## orthorhombic YPdAg [Cmcm, orthorhombic]
r²SCAN results
formation energy from the elements: -0.64 eV/atom

## Mn2Ga2Ge [C2/m]
r²SCAN results
formation energy from the elements: -0.09 eV/atom

## rhombohedral HfZr4N5 [R-3m, rhombohedral]
r²SCAN results
formation energy from the elements: -1.95 eV/atom

## orthorhombic Cd2ZnSe3 [Imm2, orthorhombic]
HSE06+D3 results
formation energy from the elements: -0.73 eV/atom

## B-ditantalum pentoxide
r²SCAN results
formation energy from the elements: -3.09 eV/atom
experimental value: Ta2O5 (phase not stated): formation enthalpy -486 kcal/mol (298 K)

## cubic Cd24Be7GaSe32 [P-43m, cubic]
r2SCAN+rVV10 results
formation energy from the elements: -0.72 eV/atom

## tetragonal SrCuTeF [P4/nmm, tetragonal]
r2SCAN+rVV10 results
formation energy from the elements: -2.14 eV/atom

## Ti3TaC2N2 [R-3m]
r²SCAN results
formation energy from the elements: -1.41 eV/atom

## cubic Ba24W7MoO48 [Fm-3m, cubic]
HSE06 results
formation energy from the elements: -2.61 eV/atom

## rhombohedral CdGaPS [R3m, rhombohedral]
r2SCANh results
formation energy from the elements: -0.66 eV/atom

## CuSb3 [R-3m]
r2SCAN+rVV10 results
formation energy from the elements: 0.12 eV/atom

## Mo2GaC MAX phase [P63/mmc]
revTPSS results
formation energy from the elements: -0.19 eV/atom

## rhombohedral Hf2CuAl3 [R-3m, rhombohedral]
r²SCAN results
formation energy from the elements: -0.50 eV/atom

## triclinic Ag2HgSnSe2S2 [P1, triclinic]
r2SCAN+rVV10 results
formation energy from the elements: -0.28 eV/atom

## orthorhombic Ba3Cd2Sn3 [Cmcm, orthorhombic]
r²SCAN results
formation energy from the elements: -0.69 eV/atom

## tetragonal Ta8Os [I4/mmm, tetragonal]
r²SCAN results
formation energy from the elements: -0.16 eV/atom

## DyCu2Ge2 [I4/mmm]
PBEsol results
formation energy from the elements: -0.56 eV/atom

## rhombohedral Cd28Zn7O32(CO3) [R3, rhombohedral], spin polarisation off
r²SCAN results
formation energy from the elements: -1.17 eV/atom

## V15SbP64 [C2]
r²SCAN results
formation energy from the elements: -0.39 eV/atom

## chalcopyrite BeSiAs2
HSEsol results
formation energy from the elements: -0.31 eV/atom

## trigonal Nb3SBr7 [P3m1, trigonal]
r2SCAN+rVV10 results
formation energy from the elements: -1.20 eV/atom

## monoclinic Ba4Sr2Gd2Co4O15 [Cc, monoclinic]
r2SCAN+U results
formation energy from the elements: -2.56 eV/atom

## tetragonal Ag2CuPS4 [I-4, tetragonal]
r2SCANh results
formation energy from the elements: -0.33 eV/atom

## monoclinic Ti6Ni2N [C2/m, monoclinic]
r²SCAN results
formation energy from the elements: -0.67 eV/atom

## hexagonal Y3Rh2Au3 [P-62m, hexagonal]
r²SCAN results
formation energy from the elements: -0.88 eV/atom

## TiSb2 [I4/mcm]
r²SCAN results
formation energy from the elements: -0.42 eV/atom

## orthorhombic Cu8Hg3Ge4RuTe8S8 [Imm2, orthorhombic]
r²SCAN results
formation energy from the elements: -0.19 eV/atom

## rhombohedral NaBiSe2 [R-3m, rhombohedral]
r²SCAN results
formation energy from the elements: -0.85 eV/atom

## tetragonal SrAu2Sn2 [P4/nmm, tetragonal]
r²SCAN results
formation energy from the elements: -0.59 eV/atom

## orthorhombic Sc5Sb2 [Cmcm, orthorhombic]
r2SCAN+rVV10 results
formation energy from the elements: -0.76 eV/atom

## triclinic Cd7ZnSn8As12P4 [P1, triclinic], spin polarisation off
r2SCAN+rVV10 results
formation energy from the elements: -0.18 eV/atom

## monoclinic HgZn2Se3 [Cc, monoclinic]
r2SCAN+D4 results
formation energy from the elements: -0.64 eV/atom